Calculated properties

Calculations on the (20-1) face of C5Hf5Ti (C2/m) with DFT-r2SCAN yield a surface energy of 1.94 J/m2.

With DFT-r2SCAN, we obtain for the (001) face of Ag2GeHgS3Te (Cm) (remark: may be polar) a surface energy of 0.73 J/m2.

With DFT-r2SCAN, we obtain for the (01-12) surface of Fe2Ge3 (R-3c) a surface energy of 0.94 J/m2.

With r2SCAN+U, we obtain for the (11-1) face of GdNiO2 (C2/m) a surface energy of 0.75 J/m2.

With DFT-r2SCAN, we obtain for the (013) face of La4O4S2Te (Amm2) a surface energy of 0.71 J/m2.

With DFT-r2SCAN, we obtain for the (310) face of zircon-type AsLuO4 a surface energy of 0.92 J/m2.

With DFT-r2SCAN, we obtain for the (131) face of HfN2Zr3 (Amm2) a surface energy of 2.26 J/m2.

Calculations on the (10-1) face of Ni3Sn4 (C2/m) (no spin) with DFT-r2SCAN yield a surface energy of 1.02 J/m2.

Calculations on the (110) face of BCa3N3 (P4/mmm) with DFT-r2SCAN yield a surface energy of 0.69 J/m2.

Calculations on the (110) face of zinc-blende SZn (F-43m) with DFT-r2SCAN yield a surface energy of 0.55 J/m2.

With r2SCAN+rVV10, we obtain for the (230) face of Al2BeN4Si (Pc) (remark: may be polar) a surface energy of 2.57 J/m2.

Calculations on the (311) face of rock-salt PbTe with r2SCAN+rVV10 yield a surface energy of 0.45 J/m2.

With DFT-r2SCAN, we obtain for the (120) face of perovskite GaLuO3 (Pnma) a surface energy of 1.60 J/m2.

With r2SCAN+rVV10, we obtain for the (31-42) face of GaC3NH12 (R3m) a surface energy of 0.16 J/m2.

Calculations on the (20-1) face of Fe2Ni5Zr2 (C2/m) with DFT-r2SCAN yield a surface energy of 2.23 J/m2.

With r2SCAN+rVV10, we obtain for the (0001) face of 1T-GeS2 (P-3m1) a surface energy of 0.15 J/m2.

Calculations on the (132) surface of Ga5As3S3 (Pmm2) with r2SCAN+rVV10 yield a surface energy of 0.76 J/m2.

Calculations on the (11-1) face of double perovskite Ca3O6W with DFT-r2SCAN yield a surface energy of 1.19 J/m2.

Calculations on the (130) face of MgSe5Zn4 (I-4) with DFT-r2SCAN yield a surface energy of 0.54 J/m2.

With DFT-r2SCAN, we obtain for the (001) face of orthorhombic GdO3Sc a surface energy of 1.51 J/m2.

Calculations on the (001) face of AlFe4Ni15 (P4/mmm) with DFT-r2SCAN yield a surface energy of 2.42 J/m2.

With DFT-r2SCAN, we obtain for the (102) face of AlBi2In (I-42d) a surface energy of 0.40 J/m2.

With r2SCAN+rVV10, we obtain for the (20-1) face of As3Ge2Si (C2/m) a surface energy of 0.16 J/m2.

Calculations on the (102) face of AgInMg2Te4 (I-42m) with r2SCAN+rVV10 yield a surface energy of 0.45 J/m2.

Calculations on the (11-20) face of Bi3ScSe6 (R-3) with r2SCAN+rVV10 yield a surface energy of 0.36 J/m2.

With DFT-r2SCAN, we obtain for the (2-1-13) face of Ga3Ni4Si (R3) (no spin) a surface energy of 1.61 J/m2.

Calculations on the (111) face of B6Fe20Mn3 (Fm-3m) with DFT-r2SCAN yield a surface energy of 2.41 J/m2.

With r2SCAN+rVV10, we obtain for the (01-11) surface of ScPt2In2 (P-3m1) a surface energy of 1.45 J/m2.

With DFT-r2SCAN, we obtain for the (21-31) face of Ag3BaCd2 (P6/mmm) a surface energy of 0.70 J/m2.

Calculations on the (001) face of orthorhombic BaI2 with r2SCAN+rVV10 yield a surface energy of 0.33 J/m2.

Calculations on the (010) face of AlGa2Mn3 (Cmmm) with DFT-r2SCAN yield a surface energy of 1.33 J/m2.

Calculations on the (0001) surface of pilsenite (Bi4Te3) (R-3m) with DFT (LDA) yield a surface energy of 0.24 J/m2.